Simulation summary

wurtzite ZnS (initially wurtzite) was studied in GW (G0W0 from HSE06), where its calculated band gap equals 3.89 eV. Measurements on it find a band gap of 3.91 eV (2H, 2 K, gap at Gamma). monoclinic Pb4Ge7C5 (space group #6) (at 10 GPa) was studied in vdW-DF-C09, where its density of states within about 0.4 eV of the Fermi energy equals 0.265 states/eV per atom. tetragonal sodium lanthanum lead oxide NaLaPb2O6 (space group #123) was studied in r2SCAN, where its a equals 4.173 Å, its c equals 8.607 Å, its ρ equals 7.449 g/cc and its average nearest-neighbour interatomic distance equals 2.274 Å. rhombohedral zirconium nitride Zr3N2 (space group #167) was studied in MACE-MPA-0 (machine-learned potential), where its cell volume per atom equals 14.6 A^3/atom. orthorhombic InAl3As3P (space group #38) was studied in HSE06, where its a equals 4.048 Å, its unit-cell parameter b equals 8.102 Å, its c equals 11.46 Å, its ρ equals 3.991 g/cc, its average nearest-neighbour interatomic distance equals 2.458 Å and its minimum first-shell coordination distance d_min of In equals 2.565 Å. Within BEEF-vdW, monoclinic SrHg2InBi intermetallic (space group #12) is found to have a cell volume per atom of 32.1 A^3/atom. ScPb2TaO6 (space group P21/c) was studied in PBEsol, where its polycrystalline transverse sound velocity equals 2.705 km/s and its Debye characteristic temperature from elastic data equals 381.9 K. monoclinic lithium manganese oxide Li7Mn5O12 (space group #10) (biaxially strained by -2% in the (100) plane) was studied in r2SCAN (remark: doubtful: the run may have ended in a false, metastable or unconverged electronic or spin state), where its density of states within about 0.4 eV of the Fermi energy equals 0.332 states/eV per atom, its electron spin polarization in an energy window around E_F equals 37.58 % and its maximum local spin moment equals 3.527 Bohr magnetons. Within r2SCAN+SOC, tetragonal Sr4CaZn intermetallic (space group #123) (biaxially strained by -1.2% in the (001) plane) is found to have a cell volume per atom of 43.9 A^3/atom. α-Fe2O3 was studied in PBEsol, where its net magnetic moment μ equals 0.40 μB per atom. Experiment gives it a saturation moment per atom of 0.002 μB (α (hematite), in a saturating field, along perpendicular to [111], weak ferromagnetic moment of canted antiferromagnet). monoclinic In2Al4N3Sb3 (space group #8) (in the In2Al4N3As3 lattice) was studied in LDA, where its density of states within about 0.4 eV of the Fermi energy equals 0.215 states/eV per atom. Within HSE06, orthorhombic Mo3Ru4Co intermetallic (space group #35) is found to have a cell volume per atom of 13.7 A^3/atom. Within LDA, B2 PdAl (space group Pm-3m) (+0.8% biaxial strain in the (001) plane) is found to have a density of states within about 0.2 eV of the Fermi energy of 0.312 states/eV per atom and a mean magnitude of the group velocity on the Fermi surface of 10.50 10⁵ m/s. Ba2SrI6 (space group P-62m) (-1.6% uniaxial strain along [11-20]) was studied in HSE06, where its calculated band gap equals 3.83 eV. rhombohedral scandium silver vanadium sulfide Sc3Ag3VS8 (space group #166) was studied in HSE06, where its calculated band gap equals 0.00 eV. Within OFR2, Nb2MoIr (space group P4/mmm) is found to have a density of states within about 0.2 eV of the Fermi energy of 0.736 states/eV per atom and a mean magnitude of the group velocity on the Fermi surface of 4.093 10⁵ m/s. Within r2SCAN0, C9H6FeO8 (space group P-1) is found to have a calculated band gap of 4.64 eV. Within SevenNet-0 (machine-learned potential), trigonal Mn9Cd3CN2 (space group #164) is found to have a G_Hill of 50.80 GPa, a modulus of elasticity (Hill average) of 133.0 GPa, a C11 of 184.4 GPa, a C12 of 82.99 GPa, a C13 of 83.02 GPa and a C33 of 180.2 GPa. Within GLLB-SC, orthorhombic Al4ZrGeS10 (space group #38) (biaxially strained by -1% in the (100) plane) is found to have a directional harmonic mean hole mass ⟨1/m_h*⟩⁻¹ of 0.597 m_0. cubic Mn4Rh4Ir3PtSi4 (space group #215) was studied in r2SCAN, where its net magnetic moment μ equals 1.26 μB per atom. Within WC, tetragonal InGa2BN4 (space group #115) is found to have a calculated band gap of 1.18 eV. Within r2SCAN, tetragonal barium copper phosphide BaCu2P2 (space group #139) is found to have a cell volume per atom of 19.2 A^3/atom. tetragonal titanium nitride Ti4N5 (space group #87) (shear strain of +1.8% between the [110] and [001] directions) was studied in PBEsol, where its reflectance at 589 nm equals 40.52 %, its n(589 nm) equals 3.075, its Im(ñ) at 589 nm equals 2.018, its n(193 nm) equals 2.086 and its Im(ñ) at 193 nm equals 2.076. Within r2SCAN+rVV10, monoclinic SnSSe (space group #6) is found to have an a of 6.483 Å, a unit-cell parameter b of 3.747 Å, a c of 12.21 Å, a ρ of 5.145 g/cc, an average nearest-neighbour interatomic distance of 2.624 Å and a ∠(a, c) of the conventional cell of 90.30 °. HgZn4SeTe4 (space group Cm) (at 6 GPa) was studied in PBEsol, where its directional harmonic mean hole mass ⟨1/m_h*⟩⁻¹ equals 0.356 m_0. Within r2SCAN, orthorhombic AgCu4CoSn2 intermetallic (space group #25) (remark: doubtful: the cells may be in different spin or electronic states, so their differences needn't come from the stated change) is found to have a cell volume per atom of 14.8 A^3/atom. Within PBEsol, Hf3NbC3N (space group Amm2) is found to have a formation energy of -1.19 eV per atom. Within MACE-MPA-0 (machine-learned potential), orthorhombic TiCo4Ga3 intermetallic (space group #47) (remark: without LO-TO splitting) is found to have a highest optical phonon frequency at Γ of 271 cm-1. Within SevenNet-0 (machine-learned potential), orthorhombic IrNi3Ge2Si2 (space group #38) (remark: doubtful: it relaxed to a cell whose proportions differ from the given one's by over 8%) is found to have a G_Hill of 26.37 GPa, a modulus of elasticity (Hill average) of 75.91 GPa, a VRH Poisson's ratio of 0.439, a longitudinal wave speed c_L in a polycrystal of 5.183 km/s, a polycrystalline transverse sound velocity of 1.709 km/s and a Debye characteristic temperature from elastic data of 245.6 K. orthorhombic Si2CGe (space group #35) was studied in r2SCAN, where its cell volume per atom equals 15.0 A^3/atom. orthorhombic FeS2 (uniaxial strain ε = +1.2% along [010]) was studied in optB88-vdW, where its CBM effective mass equals 1.45 m_0. Within LDA, HgP2 (space group P63/mmc) (remark: doubtful: the gap is so narrow that the bands may be crossed or inverted) is found to have a calculated smallest direct gap of 0.194 eV.